Relaxed structures from a DFT study of SiH3 adsorbed on Si-terminated tetragonal WSi2(112) precovered with 4.8 CH3 per nm²

They can include metastable forms and reference structures, such as a clean host or a free molecule. Learned potentials proposed many of the starting structures, and made any amorphous part.

A slab (C6H21Si61W24), relaxed in rev-vdW-DF2 with the first 48 atoms held:
112
Lattice="12.8777 0 0 -3.2607 9.6582 0 0 0 25" pbc="T T F"
Si 3.079 3.092 6
Si 9.518 3.092 6
Si -0.154 6.311 6
Si 6.285 6.311 6
Si 3.051 9.531 6
Si 9.49 9.531 6
Si 5.51 2.3 6.67
Si 11.949 2.3 6.67
Si 2.276 5.519 6.67
Si 8.715 5.519 6.67
Si -0.957 8.739 6.67
Si 5.482 8.739 6.67
W 1.479 1.485 7.322
W 7.918 1.485 7.322
W 4.685 4.705 7.322
W 11.124 4.705 7.322
W 1.451 7.924 7.322
W 7.89 7.924 7.322
Si 3.887 0.671 7.973
Si 10.326 0.671 7.973
Si 0.654 3.89 7.973
Si 7.093 3.89 7.973
Si 3.86 7.109 7.973
Si 10.299 7.109 7.973
Si 3.085 3.098 8.643
Si 9.524 3.098 8.643
Si -0.148 6.317 8.643
Si 6.29 6.317 8.643
Si 3.057 9.537 8.643
Si 9.496 9.537 8.643
W 5.493 2.283 9.294
W 11.932 2.283 9.294
W 2.26 5.503 9.294
W 8.699 5.503 9.294
W -0.973 8.722 9.294
W 5.465 8.722 9.294
Si 1.462 1.468 9.946
Si 7.901 1.468 9.946
Si 4.668 4.688 9.946
Si 11.107 4.688 9.946
Si 1.435 7.907 9.946
Si 7.874 7.907 9.946
Si 3.893 0.676 10.616
Si 10.332 0.676 10.616
Si 0.66 3.896 10.616
Si 7.099 3.896 10.616
Si 3.866 7.115 10.616
Si 10.304 7.115 10.616
W 3.062 9.515 11.248
W 3.089 3.107 11.254
W 9.524 3.101 11.254
W -0.142 6.318 11.265
W 6.271 6.323 11.272
W 9.5 9.531 11.256
Si 5.519 2.301 11.881
Si 11.953 2.299 11.879
Si 2.276 5.532 11.919
Si 8.72 5.513 11.888
Si -0.956 8.735 11.886
Si 5.456 8.741 11.925
Si 7.89 7.894 12.727
Si 1.446 1.452 12.791
Si 7.921 1.455 12.811
Si 4.667 4.682 12.768
Si 11.105 4.676 12.789
Si 1.418 7.893 12.787
W 3.901 0.688 13.125
W 10.373 0.698 13.121
W 0.671 3.897 13.122
W 7.12 3.909 13.136
W 10.317 7.124 13.141
W 3.872 7.154 13.324
Si 3.07 3.007 13.84
Si 2.998 9.565 13.803
Si 9.506 3.033 13.866
Si 6.29 6.202 13.877
Si -0.175 6.265 13.883
Si 9.478 9.48 13.865
Si 5.661 2.273 14.513
Si 12.061 2.286 14.502
Si 8.887 5.46 14.518
Si 6.07 8.513 14.544
Si -0.884 8.744 14.506
Si 2.416 5.31 14.559
Si 3.384 7.795 15.847
H 1.915 7.812 16.166
H 3.799 9.163 16.346
C 5.593 2.288 16.411
C 12.029 2.277 16.405
C 2.218 4.91 16.424
C 8.868 5.409 16.419
C 6.517 8.522 16.399
H 7.621 8.556 16.414
C -0.986 8.824 16.404
H 1.6 4.002 16.471
H 1.954 0.178 16.7
H 5.281 3.29 16.749
H 4.897 1.535 16.806
H 11.284 1.571 16.797
H 0.145 1.999 16.793
H 6.601 2.09 16.811
H -1.081 3.29 16.772
H 8.174 4.644 16.799
H 9.886 5.181 16.776
H 8.581 6.391 16.823
H -1.706 8.089 16.796
H 0.005 8.636 16.845
H 3.192 4.709 16.895
H 4.017 6.897 16.872
H 6.143 9.438 16.88
H 1.718 5.706 16.993
H 6.17 7.649 16.967

A slab (C6H21Si61W24), relaxed in rev-vdW-DF2 with the first 48 atoms held:
112
Lattice="12.8777 0 0 -3.2607 9.6582 0 0 0 25" pbc="T T F"
Si 3.079 3.092 6
Si 9.518 3.092 6
Si -0.154 6.311 6
Si 6.285 6.311 6
Si 3.051 9.531 6
Si 9.49 9.531 6
Si 5.51 2.3 6.67
Si 11.949 2.3 6.67
Si 2.276 5.519 6.67
Si 8.715 5.519 6.67
Si -0.957 8.739 6.67
Si 5.482 8.739 6.67
W 1.479 1.485 7.322
W 7.918 1.485 7.322
W 4.685 4.705 7.322
W 11.124 4.705 7.322
W 1.451 7.924 7.322
W 7.89 7.924 7.322
Si 3.887 0.671 7.973
Si 10.326 0.671 7.973
Si 0.654 3.89 7.973
Si 7.093 3.89 7.973
Si 3.86 7.109 7.973
Si 10.299 7.109 7.973
Si 3.085 3.098 8.643
Si 9.524 3.098 8.643
Si -0.148 6.317 8.643
Si 6.29 6.317 8.643
Si 3.057 9.537 8.643
Si 9.496 9.537 8.643
W 5.493 2.283 9.294
W 11.932 2.283 9.294
W 2.26 5.503 9.294
W 8.699 5.503 9.294
W -0.973 8.722 9.294
W 5.465 8.722 9.294
Si 1.462 1.468 9.946
Si 7.901 1.468 9.946
Si 4.668 4.688 9.946
Si 11.107 4.688 9.946
Si 1.435 7.907 9.946
Si 7.874 7.907 9.946
Si 3.893 0.676 10.616
Si 10.332 0.676 10.616
Si 0.66 3.896 10.616
Si 7.099 3.896 10.616
Si 3.866 7.115 10.616
Si 10.304 7.115 10.616
W 3.088 3.097 11.264
W 9.528 3.099 11.252
W -0.16 6.32 11.253
W 6.276 6.32 11.276
W 3.063 9.516 11.265
W 9.507 9.536 11.267
Si 2.184 5.604 11.849
Si 5.484 2.278 11.919
Si 11.956 2.283 11.892
Si 8.729 5.516 11.886
Si -0.951 8.741 11.907
Si 5.468 8.729 11.902
Si 4.826 4.645 12.581
Si 1.5 1.494 12.707
Si 7.911 1.452 12.772
Si 11.093 4.671 12.763
Si 7.875 7.893 12.814
Si 1.405 7.882 12.868
W 10.348 0.683 13.118
W 0.642 3.878 13.149
W 7.148 3.898 13.14
W 10.319 7.117 13.133
W 3.911 0.687 13.175
W 3.887 7.135 13.265
Si 3.05 9.498 13.844
Si 9.49 3.039 13.854
Si 2.897 4.799 13.94
Si -0.203 6.195 13.899
Si 6.297 6.24 13.893
Si 9.48 9.5 13.863
Si 5.76 2.187 14.529
Si 11.892 2.384 14.517
Si 8.808 5.548 14.516
Si -0.801 8.613 14.531
Si 5.755 8.662 14.517
Si 2.756 2.529 14.582
Si 3.202 6.827 15.791
H 1.926 6.063 16.081
C 5.895 2.197 16.429
C 11.748 2.379 16.425
C 2.359 2.452 16.439
C 8.79 5.515 16.417
C -0.784 8.483 16.433
C 5.908 8.786 16.409
H 2.951 8.119 16.536
H 1.512 1.775 16.611
H 4.224 6.093 16.624
H 6.965 9.012 16.624
H 6.969 2.168 16.68
H 10.686 2.334 16.713
H 5.481 3.132 16.837
H 2.081 3.45 16.809
H 8.056 4.795 16.81
H 9.794 5.246 16.785
H 8.547 6.521 16.797
H -1.316 7.577 16.759
H 0.259 8.434 16.785
H 5.303 9.635 16.767
H 5.398 1.335 16.898
H 12.249 1.499 16.856
H -0.676 3.285 16.852
H -1.261 9.359 16.894
H 3.219 2.08 17.014
H 5.61 7.883 16.959

A slab (C6H21Si61W24), relaxed in rev-vdW-DF2 with the first 48 atoms held:
112
Lattice="12.8777 0 0 -3.2607 9.6582 0 0 0 25" pbc="T T F"
Si 3.079 3.092 6
Si 9.518 3.092 6
Si -0.154 6.311 6
Si 6.285 6.311 6
Si 3.051 9.531 6
Si 9.49 9.531 6
Si 5.51 2.3 6.67
Si 11.949 2.3 6.67
Si 2.276 5.519 6.67
Si 8.715 5.519 6.67
Si -0.957 8.739 6.67
Si 5.482 8.739 6.67
W 1.479 1.485 7.322
W 7.918 1.485 7.322
W 4.685 4.705 7.322
W 11.124 4.705 7.322
W 1.451 7.924 7.322
W 7.89 7.924 7.322
Si 3.887 0.671 7.973
Si 10.326 0.671 7.973
Si 0.654 3.89 7.973
Si 7.093 3.89 7.973
Si 3.86 7.109 7.973
Si 10.299 7.109 7.973
Si 3.085 3.098 8.643
Si 9.524 3.098 8.643
Si -0.148 6.317 8.643
Si 6.29 6.317 8.643
Si 3.057 9.537 8.643
Si 9.496 9.537 8.643
W 5.493 2.283 9.294
W 11.932 2.283 9.294
W 2.26 5.503 9.294
W 8.699 5.503 9.294
W -0.973 8.722 9.294
W 5.465 8.722 9.294
Si 1.462 1.468 9.946
Si 7.901 1.468 9.946
Si 4.668 4.688 9.946
Si 11.107 4.688 9.946
Si 1.435 7.907 9.946
Si 7.874 7.907 9.946
Si 3.893 0.676 10.616
Si 10.332 0.676 10.616
Si 0.66 3.896 10.616
Si 7.099 3.896 10.616
Si 3.866 7.115 10.616
Si 10.304 7.115 10.616
W 9.525 3.101 11.249
W 6.28 6.306 11.233
W 9.508 9.551 11.244
W 3.088 3.103 11.259
W -0.146 6.32 11.255
W 3.06 9.541 11.253
Si 5.505 2.315 11.899
Si 11.948 2.302 11.881
Si 2.288 5.516 11.894
Si 8.681 5.546 11.89
Si -0.958 8.739 11.882
Si 5.505 8.71 11.887
Si 1.454 1.465 12.792
Si 7.898 1.465 12.764
Si 4.714 4.737 12.794
Si 11.088 4.677 12.784
Si 1.429 7.901 12.79
Si 7.759 7.786 13.031
W 3.906 0.688 13.136
W 10.35 0.688 13.133
W 0.667 3.914 13.134
W 7.128 3.914 13.15
W 3.878 7.144 13.143
W 10.315 7.129 13.133
Si 3.048 3.074 13.846
Si 9.44 9.479 13.827
Si 9.495 3.037 13.854
Si -0.199 6.283 13.858
Si 3.011 9.515 13.855
Si 6.15 6.174 14.323
Si 5.572 2.321 14.527
Si 11.99 2.352 14.506
Si 8.839 5.48 14.494
Si 2.247 5.629 14.518
Si -0.93 8.799 14.507
Si 5.467 8.809 14.457
C 5.901 5.96 16.222
C 5.439 2.225 16.428
C 12.022 2.334 16.406
C 9.111 5.459 16.381
C 2.151 5.571 16.422
C -0.938 8.78 16.409
H 6.083 4.918 16.519
H 10.182 5.26 16.549
H 4.879 6.246 16.504
H 4.947 1.29 16.732
H 0.17 2.105 16.741
H 2.1 0.134 16.783
H 11.33 1.595 16.833
H 4.84 3.069 16.805
H -1.117 3.335 16.787
H 3.016 5.024 16.829
H 1.232 5.064 16.75
H 8.884 6.448 16.81
H 2.172 6.593 16.832
H 6.599 6.592 16.79
H -1.68 8.075 16.811
H 0.063 8.497 16.773
Si 5.462 9.325 16.759
H 8.581 1.156 16.869
H 6.438 2.275 16.889
H 8.516 4.692 16.897
H 6.778 8.966 17.386
H 4.369 8.688 17.565

A slab (C6H18Si60W24), relaxed in rev-vdW-DF2 with the first 48 atoms held:
108
Lattice="12.8777 0 0 -3.2607 9.6582 0 0 0 25" pbc="T T F"
Si 3.079 3.092 6
Si 9.518 3.092 6
Si -0.154 6.311 6
Si 6.285 6.311 6
Si 3.051 9.531 6
Si 9.49 9.531 6
Si 5.51 2.3 6.67
Si 11.949 2.3 6.67
Si 2.276 5.519 6.67
Si 8.715 5.519 6.67
Si -0.957 8.739 6.67
Si 5.482 8.739 6.67
W 1.479 1.485 7.322
W 7.918 1.485 7.322
W 4.685 4.705 7.322
W 11.124 4.705 7.322
W 1.451 7.924 7.322
W 7.89 7.924 7.322
Si 3.887 0.671 7.973
Si 10.326 0.671 7.973
Si 0.654 3.89 7.973
Si 7.093 3.89 7.973
Si 3.86 7.109 7.973
Si 10.299 7.109 7.973
Si 3.085 3.098 8.643
Si 9.524 3.098 8.643
Si -0.148 6.317 8.643
Si 6.29 6.317 8.643
Si 3.057 9.537 8.643
Si 9.496 9.537 8.643
W 5.493 2.283 9.294
W 11.932 2.283 9.294
W 2.26 5.503 9.294
W 8.699 5.503 9.294
W -0.973 8.722 9.294
W 5.465 8.722 9.294
Si 1.462 1.468 9.946
Si 7.901 1.468 9.946
Si 4.668 4.688 9.946
Si 11.107 4.688 9.946
Si 1.435 7.907 9.946
Si 7.874 7.907 9.946
Si 3.893 0.676 10.616
Si 10.332 0.676 10.616
Si 0.66 3.896 10.616
Si 7.099 3.896 10.616
Si 3.866 7.115 10.616
Si 10.304 7.115 10.616
W 3.086 3.1 11.258
W 9.524 3.1 11.259
W -0.147 6.319 11.259
W 6.291 6.319 11.259
W 3.058 9.539 11.259
W 9.497 9.539 11.259
Si 5.509 2.301 11.888
Si 11.947 2.301 11.888
Si 2.276 5.521 11.888
Si 8.715 5.521 11.888
Si -0.957 8.74 11.888
Si 5.481 8.74 11.888
Si 1.454 1.462 12.793
Si 7.893 1.462 12.795
Si 4.659 4.682 12.793
Si 11.099 4.682 12.794
Si 1.426 7.901 12.794
Si 7.865 7.901 12.793
W 3.906 0.691 13.139
W 10.345 0.691 13.139
W 0.673 3.91 13.139
W 7.112 3.91 13.139
W 3.879 7.129 13.139
W 10.318 7.129 13.139
Si 3.045 3.059 13.871
Si 9.485 3.059 13.871
Si -0.187 6.279 13.872
Si 6.251 6.279 13.871
Si 3.017 9.498 13.871
Si 9.456 9.498 13.871
Si 5.552 2.349 14.509
Si 11.991 2.348 14.509
Si 2.32 5.566 14.509
Si 8.758 5.567 14.508
Si -0.915 8.788 14.508
Si 5.525 8.787 14.509
C 5.538 2.344 16.412
C 11.976 2.344 16.412
C 2.307 5.559 16.412
C 8.743 5.561 16.412
C -0.927 8.783 16.412
C 5.513 8.781 16.412
H 2.081 0.134 16.777
H 8.517 0.131 16.777
H 4.811 1.625 16.815
H 11.25 1.623 16.816
H 0.104 2.09 16.784
H 6.544 2.089 16.783
H 5.289 3.354 16.777
H 11.725 3.353 16.776
H 1.58 4.838 16.814
H 8.017 4.839 16.814
H 3.313 5.303 16.782
H 9.749 5.306 16.783
H 2.058 6.568 16.779
H 8.492 6.57 16.777
H -1.651 8.061 16.816
H 4.793 8.056 16.816
H 0.08 8.531 16.782
H 6.522 8.535 16.782
